Calculated properties

When an O atom (neighbours Ga at 1.87 Å (which has 4 O), In at 2.12 Å (4 O), In at 2.16 Å (5 O); 2.61 Å from the defect) at an O vacancy holding one H (charge +1; as H on metal; the missing O was bonded to 2 In, 1 Ga and 1 Zn; nearest metals Ga at 1.8 Å, In at 2.2 Å, In at 2.3 Å, Zn at 2.4 Å and In at 3.6 Å) in a-InGaZnO₄ model prepared by cooling at 270 K/ps is calculated with LAK on r²SCAN geometries (remark: such values missed their lab check; a learned potential made the glass), the ¹⁷O C_Q is 6.32 MHz and the electric field gradient asymmetry parameter is 0.17.
We ran transition-state theory on r²SCAN+rVV10 on the reaction [C4H10O3P]* + Ru(chd)(CO)3 → [C4H10O3P]Ru(chd)(CO)2* + CO (Ru(chd)(CO)3 = tricarbonyl(1,3-cyclohexadiene)ruthenium) at a full inhibitor layer of butylphosphonic acid (bound by BuPO3H2 + OH* → PC4H10O3* + H2O; 3.4 per nm²) on a-SiO₂ slab with 4.1 surface OH per nm² (1.45 nm² cell, gas at 10 Pa) (remark: not checked against measurements; from a constrained structure, not a true saddle; one patch of a glass that a learned potential made; the slab has a lower form; with estimated vibrations) and found that its log10 of the site-normalized net reaction rate in s⁻¹ at 150 °C, with competing channels neglected is -14.0, its log10 of the site-normalized net reaction rate in s⁻¹ at 250 °C, with competing channels neglected is -11.4 and its log10 of the site-normalized net reaction rate in s⁻¹ at 350 °C, with competing channels neglected is -9.6.